amorphous In-Ga-Zn-O (In:Ga:Zn = 2:3:1), Ga atom (with a share of the trapped electrons; neighbours O at 1.83, 1.91 and 1.94 Å; nearest metal Ga at 2.43 Å; 2.36 Å from the defect) at an O vacancy holding one H (charge -1; as H on metal; the missing O was bonded to 2 In and 1 Ga; nearest metals In at 1.6 Å, Ga at 2.4 Å, In at 2.4 Å, Ga at 2.8 Å and Zn at 3.1 Å) by HSE06 on r2SCAN geometries (remark: such values missed their lab check; a learned potential made the glass; metals trap two of the electrons, and in HSE06 such forms are almost never as stable as charge +1) → gallium-71 quadrupolar coupling C_Q -18.3 MHz, electric field gradient asymmetry parameter 0.36
oxygen-vacancy–fluorine complex near the interface of an amorphous La2O3 film on amorphous SiO2, 0.5 Å into the a-La2O3 from interface 1 by r2SCAN meta-GGA (remark: one site in one model; includes a wider rearrangement of the stack; not checked against measurements) → binding energy with respect to atomic F (positive = exothermic binding), q = 0 → 0 4.67 eV, E_b(F) at E_F = E_C of a-La2O3 (vs. free F atom, E_b > 0 means bound) 6.73 eV
bare Pt(111), ordered monolayer of the phosphonic acid C12H11O3P (R-PO(OH)2 → RPO3H* + ½ H2, R = biphenyl-4-yl), 3.75 molecules per nm², 1 per cell by rev-vdW-DF2 (remark: this kind of calculation missed its lab check; such changes were mostly too negative) → work-function modification Δϕ due to the coating -2.03 eV
amorphous InGaZnO4 generated with a cooling rate of 270 K/ps, O atom (of those within 4 Å) whose 1s level changes most at an O vacancy (charge +2) by LAK with a full core hole on r2SCAN geometries (remark: such values missed their lab check; a learned potential made the glass; some sites aren't minima in HSE06; some sites include a lasting rearrangement of the glass) → O K-edge absorption onset averaged over the 6 sites bonded to 1 In and 2 Ga (0.25 Mb threshold, 1 eV broadening, calibrated to the measured ZnO peak) 532.16 eV, mean O K-edge NEXAFS onset of the 5 sites having 1 In, 1 Ga and 2 Zn as bonded neighbours (threshold of 0.25 Mb, spectra broadened by 1 eV and calibrated to the experimental peak of ZnO) 531.95 eV, centre of gravity of the oxygen K-edge absorption spectrum over 528–548 eV, with 1 eV broadening and calibration to the measured peak of ZnO, averaged across 34 sites 538.44 eV, normalized first moment of the O K-edge XAS over 528–548 eV (1 eV broadening, energy axis aligned to the experimental ZnO peak, lowest of 34 sites) 537.99 eV, center of gravity of the O K-edge absorption spectrum between 528 and 548 eV (broadened by 1 eV, calibrated against the measured peak of ZnO, highest of 34 sites) 538.80 eV, O K-edge NEXAFS centroid variability between sites (1 SD, n = 34) 0.21 eV
Al1 Rh1 [No. 221], Cr impurity, element-rich limits at μ_i = μ_i(pure element) or where a vacancy formation energy reaches zero, other compounds neglected by PBEsol on r2SCAN geometries (remark: the same calculation in r2SCAN missed its lab check) → Rh-rich equilibrium activation enthalpy of diffusion via V_Al, with its most stable site as the zero of energy 3.08 eV, activation energy for Al-vacancy-mediated diffusion at equilibrium under Al-rich conditions, referenced to the most stable site 6.56 eV
bare Cu(110), ordered monolayer of the phosphonic acid C12H27O3P (R-PO(OH)2 → RPO3H* + ½ H2, R = dodecyl), 3.72 molecules per nm², 1 per cell by r2SCAN+rVV10 on rev-vdW-DF2 geometries (remark: not checked against measurements) → Φ_bare 4.55 eV
a shorted capacitor of tetragonal (P4mm) PbTiO3 (001) between Au(001) electrodes, 17 cation planes thick, ending in TiO2, fcc Au strained to fit the film, abrupt single-domain model by PBEsol with a finer k-mesh on r2SCAN+rVV10 geometries (remark: the same calculation in HSE06 missed its lab check; the electrode is strained by up to 5.7%; sensitive to the k-mesh; a band edge is near the Fermi level in r2SCAN+rVV10, so carriers may spill into the film) → conduction-band offset from the electrode Fermi level (P away from the interface) 1.09 eV, electron SBH at the interface on the head side of the polarization vector 0.16 eV, Φ_p (P pointing away from the interface) 0.56 eV, φ_Bp at the interface where P points from the film into the electrode 1.49 eV
amorphous ternary oxide containing indium and zinc in a mole ratio of 1 to 5, Zn atom (bonded to 4 O; 3.48 Å from the defect) at an O vacancy (charge 0; the missing O was bonded to 4 Zn; nearest metals Zn at 1.7 Å, Zn at 1.8 Å, Zn at 1.9 Å, Zn at 2.1 Å and Zn at 3.2 Å) by r2SCAN meta-GGA (remark: not checked against measurements; a learned potential made the glass; it may ionize in a larger cell; with the core hole its sign may differ) → Zn 1s binding energy shift without final-state effects, relative to the Zn average in the defect-free film -0.14 eV, Zn 1s binding energy shift without final-state effects, relative to the same atom in the absence of the defect 0.02 eV
monoclinic HfO2, yttrium-on-hafnium substitution next to a sulfur-on-oxygen substitution, charge +3, on the O site with 3 Hf at 2.04 to 2.14 Å, atom: Y with 6 O at 2.11 to 2.29 Å and 1 S at 3.09 Å, part of the defect by r2SCAN ΔSCF (remark: such values missed their lab check, which had only other elements) → Y 3d BE shift referenced to the yttrium-on-hafnium defect with charge -1 1.37 eV, Y 3d initial-state CLS vs. Y_Hf (q = -1) 1.40 eV, final-state component of the Y 3d CLS (vs. Y_Hf with q = -1) -0.03 eV
Zn2SnO4 (P4122) with 6.25% of the Zn sites occupied by Zr (1.5×10²¹ cm⁻³), ordered neutral dopants, site CN = 6 (O neighbors), undoped-host lattice (r2SCAN), site sym. 2, w/o SOC by TASK on r2SCAN geometries (remark: not checked against measurements; another form is close in energy, and other methods may prefer it) → mean energy of the lowest Zr d resonance in the conduction band relative to the VBM 4.88 eV, lower edge of the lowest Zr d band in the conduction band relative to the VBM 4.52 eV, lowest Zr d conduction-band resonance, upper edge above the VBM 4.99 eV, electron filling of the lowest Zr d-derived level in the conduction band 1 %, localization on Zr of the lowest Zr d level in the CB 50 %
wurtzite ZnO [P63mc], Ag on Zn's site next to a vacancy of Zn, charge 0, spin 1/2, about Cs symmetry, nucleus: O with 4 Zn at 1.97 to 1.98 Å, 2.98 Å from the atom with the most spin, mean of 2 alike by r2SCAN on HSE06 geometries → eQV_zz/h at the ¹⁷O nucleus -0.62 MHz, Voronoi atomic spin population ρ 0.037 electrons
polar orthorhombic (Pca21) Hf0.5Zr0.5O2 with Y on 9.38% of the cation sites and V on 9.38% of the cation sites, stress-free, one quasi-random Hf13Zr13Y3V3O64 cell by r2SCAN meta-GGA (remark: not checked against measurements; the polar phase is strongly distorted; uncertain, as one strain is very soft) → Hill-averaged bulk modulus 159 GPa, shear modulus G (VRH) 52 GPa